Simulation summary

a-InGaZnO4 model prepared by cooling at 3 K/ps, O atom (bonded to 2 In, 1 Ga and 1 Zn; 2.74 Å from the defect) at an O vacancy (charge 0; the missing O was bonded to 1 In, 1 Ga and 1 Zn; nearest metals Ga at 1.5 Å, Zn at 1.8 Å, In at 1.8 Å, In at 3.4 Å and Zn at 3.4 Å)
functional: HSE06 on r2SCAN geometries
remark: such values missed their lab check; a learned potential made the glass
quadrupole coupling C_Q of ¹⁷O: 4.91 MHz